{"formula": "Mo(110)-(2×1)-O (0.5 ML, threefold hollow sites)", "case": "reaction [C4H9S]* + HfCl4 → Cl* + [C4H9S]HfCl3 at a full inhibitor layer of butanethiol (bound by BuSH → C4H9S* + ½ H2; 5.0 per nm²), surface cell area 1.82 nm²", "xc": "optB88-vdW//r2SCAN+rVV10", "remark": "not checked against measurements; from a constrained structure, not a true saddle; the products lie above the transition state; the top may be a constrained point on the way into the layer", "E_TS − E(separated reactants) [eV]": 0.75}